ZrNb<sub>2</sub>N<sub>2</sub> [P6<sub>3</sub>/mmc] by PBEsol → K<sub>0</sub> 263 GPa
Ba<sub>3</sub>NiPd<sub>5</sub> [Imm2] by PBEsol → theoretical bandgap energy 0.00 eV